Computed values

amorphous In-Ga-Zn-O (In:Ga:Zn = 1:3:2), O atom (neighbours Ga at 1.85 Å (which has 4 O), Zn at 1.89 Å (4 O), In at 2.16 Å (4 O); 2.81 Å from the defect) at an O vacancy (charge +1; the missing O was bonded to 2 In and 2 Zn; nearest metals In at 2.0 Å, Zn at 2.1 Å, Zn at 2.3 Å, In at 2.8 Å and Zn at 3.2 Å) by r²SCAN (remark: not checked against measurements; a learned potential made the glass; this form is never the stable one in HSE06) => ¹⁷O Fermi contact term -110 MHz, ¹⁷O hyperfine coupling Axx (smallest-magnitude principal value) -99.0 MHz, principal ¹⁷O hyperfine coupling constant of intermediate magnitude -99.0 MHz, largest-magnitude principal value of the ¹⁷O hyperfine tensor -131 MHz
SiH3CH3(ads) on Mo3Si(110) with Si termination by optB88-vdW//rev-vdW-DF2 (remark: the same calculation in rev-vdW-DF2 missed its lab check on binding energies) => Gibbs free energy change on adsorption (harmonic) at 200 °C and 10 Pa -0.07 eV, Gibbs free energy change on adsorption (harmonic) at 300 °C and 10 Pa 0.19 eV, Gibbs free energy change on adsorption (harmonic) at 400 °C and 10 Pa 0.44 eV
the reaction Ru(cymene)(tmm)* → Ru(cyclo[C(CH(CH3)2)CHCHC(CH2)CHCH])(tmm)* + H* on Ru(0001) precovered with 5.0 H per nm², 1.59 nm² cell, cymene: p-cymene, tmm: trimethylenemethane by optB88-vdW//rev-vdW-DF2 (remark: the same calculation in rev-vdW-DF2 missed its lab check on clean surfaces' barriers; the search may have missed a lower arrangement of the layer) => forward activation barrier from the adsorbed reactant 0.35 eV, change in transition-state energy from the clean surface, with both energies relative to the gas 0.07 eV
a-InGaZnO4, O atom (bonded to 1 In, 1 Ga and 2 Zn; 3.12 Å from the defect) at an O vacancy holding one H (charge +1; as H on metal; the missing O was bonded to 3 In; nearest metals In at 2.0 Å, In at 2.1 Å, In at 2.3 Å, Zn at 3.1 Å and In at 3.1 Å) by r²SCAN (remark: such values missed their lab check; a learned potential made the glass) => ¹⁷O quadrupole coupling constant (C_Q) 2.24 MHz, asymmetry parameter η of the electric field gradient tensor 0.36
gaseous BH3(OH2)⁻, doublet, in loosely held pieces, anion of: aquatrihydridoboron by ωB97X-D3(BJ) (remark: the ion is at best metastable) => q_Hirshfeld(B) -0.39 e, Hirshfeld ρs(B) 0.69
unimolecular gas-phase decomposition of Mo(PH3) to Mo + PH3 by B2GP-PLYP-D3(BJ)//ωB97X-D3(BJ) (remark: not checked against measurements; a species has a lower, rearranged form) => dissociation energy at 0 K 0.25 eV
zinc-blende SiGe (F-43m), vacancy of Ge next to a vacancy of Si, an ordered alloy, charge -3, spin 1/2, about C1 symmetry, nucleus: Ge with 3 Si at 2.42 to 2.44 Å, with the most spin by PBEsol on HSE06 geometries (remark: sensitive to the k-mesh; the isotropic part lacks core polarization) => a_iso(⁷³Ge) -111 MHz, ⁷³Ge axial hyperfine parameter b (defined by A∥ = a + 2b) -6.11 MHz
CH3I(ads) on NiSi2(111) with Si termination by detailed balance with unit sticking on rev-vdW-DF2 (remark: this method missed its lab check on binding energies) => log10(k_des/s⁻¹) at 200 °C 11.4, log10(k_des/s⁻¹) at 300 °C 11.9, log10(k_des/s⁻¹) at 400 °C 12.2
pristine Cu(111) compared to a-SiO2 with a surface OH density of 4.1 per nm², initial uptake of methoxo(methyl)bis(methylcyclopentadienyl)hafnium after the inhibitor butanethiol (100 Pa; a layer with a one-molecule gap in each cell wherever it stays), at 10 Pa precursor by transition-state theory on rev-vdW-DF2//r2SCAN+rVV10 (no better than guessing on published processes) (remark: this method missed its lab check on sticking probabilities; first steps on ideal surfaces, not a film's selectivity; one patch of a glass that a learned potential made; the reference surface relaxed to a lower form; the slab has a lower form; this approach missed its lab check on selectivity; uptake on Cu(111) is rough) => decadic logarithm of the uptake rate ratio r(Cu(111))/r(SiO2) at 150 °C -36.7, decadic logarithm of the uptake rate ratio r(Cu(111))/r(SiO2) at 250 °C -30.6
Rh (Fm-3m), Ti migration by the vacancy mechanism, on Rh's site, paired with a vacancy of Rh by r²SCAN (remark: this method missed its lab check on differences between solutes) => intrinsic diffusion activation energy (equilibrium vacancies) 3.74 eV, activation energy of diffusion at a fixed vacancy concentration 1.90 eV
monoclinic gallium(III) oxide, Na at an interstitial site by r²SCAN => sodium Bader net charge at a total defect charge of +1 0.83 e
diamond cubic silicon, In at a substitutional site complexed with Sn at a substitutional site, charge 0, spin 1/2, about C3v symmetry, nucleus: Si with 4 Si at 2.35 to 2.36 Å, 3.76 Å from the atom with the most spin, mean of 3 alike by PBEsol on HSE06 geometries => local spin population from Voronoi analysis 0.027 electrons
gaseous PHBr, name: bromohydridophosphorus by ωB97M-V//ωB97X-D3(BJ) => weight of P-centered 3p orbitals in the vertical-ionization hole orbital 78 %, weight of Br-centered 4p orbitals in the vertical-ionization hole orbital 20 %, rms radius of the hole orbital for vertical ionization 1.6 Å
silicon on the indium site with added hydrogen near the interface of a-HfO2 on a-In2O3, 3.1 Å into the a-In2O3 from interface 1 by HSE (remark: one site in one model; includes a wider rearrangement of the stack; not checked against measurements) => hydrogen binding energy with respect to interstitial H 4.9 Å into amorphous In2O3 (positive = bound), Fermi level at the valence-band maximum of amorphous In2O3 -0.26 eV, H dissociation energy to interstitial H 4.9 Å into a-In2O3, EF at mid-gap of a-In2O3 -0.26 eV, EB, positive when bound, relative to interstitial H 4.9 Å deep in amorphous In2O3, EF = E_CBM of amorphous In2O3 -0.43 eV
phosphorus-doped oxide (PSG) with 1 P per 8 Si (Si32P4O74 cell), reaction Si-O + NH3 → Si-NH2 + H-O of one molecule with one Si-O bond, for one reaction site picked to give a low-energy transition state, where O joining 1 P and 1 Si at 153° is displaced from Si bonded to 4 O, breaking a 1.65 Å bond by PBE0-D3(BJ) on r2SCAN+rVV10 geometries (remark: the glass is a bond-switching model) => theoretical electronic gap of the cell at k = 0 before the gas molecule enters 7.85 eV, theoretical Γ–Γ gap of the periodic cell at the reactant-complex geometry 7.76 eV, theoretical zone-centre energy gap of the cell at the product geometry 6.43 eV
rutile TiO2 codoped with 2 In_Ti and 2 F_O per 8 f.u., lowest arrangement found, stress-free, space group Amm2, the ideal rutile cell's axes a ≤ b by DFT-LDA (remark: the same calculation in PBEsol on the r2SCAN+rVV10 structure missed its lab check) => aa component of the electronic dielectric tensor 5.93, high-frequency dielectric constant along b 5.93, ε^∞_cc 6.29
gas-phase dissociation WF5(OtBu)⁺ → WF4(OtBu) + F⁺ by ωB97M-V//ωB97X-D3(BJ) (remark: not checked against measurements; the ion is at best metastable) => E_diss at 0 K 11.95 eV
O vacancy with added NH near the interface of Si4O5N2 on Si(001), 0.3 Å into the a-Si4O5N2 from interface 1 by r²SCAN (remark: one site in one model; one charge is only metastable; the passivant doesn't stay bonded at the defect; its rebonding leaves an atom further out short of a bond; the same calculation in HSE06 missed its lab check) => ε(0/-2) − E_VBM, Si 2.06 eV, ε(-1/-2) − E_VBM, Si 0.81 eV
Al (aluminum) (Fm-3m), (111) face, non-reconstructed by GGA-PBEsol (remark: not checked against measurements) => work function 4.10 eV [experiment: work function 4.3 eV (single crystal, (111) face)]
HfO2:(Gd,Ta) in the polar Pca2₁ phase, on 3.12% and 3.12% of cation sites respectively, fully relaxed, single Hf30GdTaO64 SQS by r2SCAN+rVV10 (remark: not checked against measurements) => orientationally averaged ε∞ 4.75
CuAl2 (copper dialuminide) (I4/mcm), pair of carbon and nitrogen interstitials, structure: θ phase, supercell size: 96 sites by RPBE on rescaled r2SCAN geometries (remark: not checked against measurements; only an order of magnitude, with no vibrational entropy) => base-10 logarithm of the mass-action constant for pair formation at 100 °C (dilute solution, concentrations per host atom) 4.0, base-10 logarithm of the mass-action constant for pair formation at 400 °C (dilute solution, concentrations per host atom) 2.7
Hf(NH3)Br4* → Hf(NH3)Br3* + Br* on Hf/N-terminated HfN(100) by optB88-vdW//rev-vdW-DF2 (remark: the same calculation in rev-vdW-DF2 missed its lab check; the program warned about an electronic state) => forward activation barrier from the adsorbed reactant 0.71 eV
reaction MoCl4* + Zn* → MoCl3* + ZnCl* on Mo(110) precovered with 14.3 Zn per nm², supercell area of 1.12 nm² by RPBE//rev-vdW-DF2 => barrier height from the separately adsorbed reactants 0.59 eV
TiN (100), bare, reaction MoCl5 → MoCl4* + Cl* at a full inhibitor layer of butanethiol (bound by BuSH → C4H9S* + ½ H2; 5.6 per nm²), 1.78 nm² surface unit cell, gas-phase pressure of 10 Pa by transition-state theory on r2SCAN+rVV10 (remark: not checked against measurements; from a constrained structure, not a true saddle; other bonds change too; the adsorbed precursor is ionized, so this holds only at about one per cell; the inhibitors move aside, over an unknown barrier; the reference layer relaxed to a lower form; the top may be a constrained point on the way into the layer; with estimated vibrations) => kB T² d ln k/dT for the reaction from the adsorbed state at 400 °C 2.62 eV, lg(A/s⁻¹) for the forward reaction of the adsorbed reactant, T = 400 °C 12.2, log10 of the rate constant from the adsorbed state in s⁻¹ at 400 °C -7.5, log10 of the site-normalized forward reaction rate in s⁻¹ at 400 °C, treating the reaction as irreversible -13.7